DFT results

At the HSE06 ΔSCF on r2SCAN geometries level, interstitial H in zinc-blende InP (F-43m) (charge +1, atom: P with 1 H at 1.42 Å and 3 In at 2.58 Å, 1.4 Å from the defect) (remark: such values missed their lab check, which had only other elements; one k-point can split like atoms by about 0.3 eV) shows a core-level P 2p binding-energy shift (relative to the perfect crystal) of 1.01 eV.
According to PBEsol ΔSCF on r2SCAN geometries, P on C's site next to interstitial C in 4H-SiC (P63mc) (4H polytype, charge -1, on the C site with 4 Si at 1.88 to 1.90 Å, atom: P with 4 Si at 2.12 to 2.16 Å, part of the defect) (remark: such values missed their lab check, which had only other elements) has a core-level P 2p binding-energy shift (relative to P on Si's site at charge +1) of -3.87 eV.